Computed values

At the r2SCAN level, HfMoSi (P4/nmm) shows a ΔH_f of -0.61 eV atom⁻¹. At the r2SCAN level, LuSb2O4Cl (R-3m, No. 166) shows a ΔH_f of -2.05 eV atom⁻¹. At the r2SCAN level, YZnAl (P63mc) shows a ΔH_f of -0.53 eV atom⁻¹. At the r2SCAN level, Tl4BS3I (Cc, No. 9) shows a ΔH_f of -0.53 eV atom⁻¹. According to r2SCAN, SrMg2Bi2 (P-3m1) has a ΔH_f of -0.76 eV atom⁻¹. At the r2SCAN level, In3Rh4Sc (Im-3m, No. 229) shows a ΔH_f of -0.72 eV atom⁻¹. According to r2SCAN, TaBa2SbO6 (R3, No. 146) has a ΔH_f of -2.74 eV atom⁻¹. According to r2SCAN, TiBeF6 (Fm-3m, No. 225) has a ΔH_f of -3.50 eV atom⁻¹.